Computed values

Q: What does r2SCAN meta-GGA give for substitutional zinc (Zn_Si) near the interface in an amorphous SiO$_{2}$-on-InGaZnO$_{4}$ stack, both layers amorphous (2.3 Å into the amorphous SiO2 from interface 1, at a site bonded to 4 O) (remark: one site in one model; includes a wider rearrangement of the stack; involves a charge at which the stack's own anions bond to each other; not converged with the cell's size; the same calculation in HSE06 missed its lab check)?
A: The E$_{t}$ − E$_{v}$ (+1/0), a-InGaZnO$_{4}$ is 0.37 eV and the E$_{t}$ − E$_{v}$ (0/-1), a-InGaZnO$_{4}$ is 1.35 eV.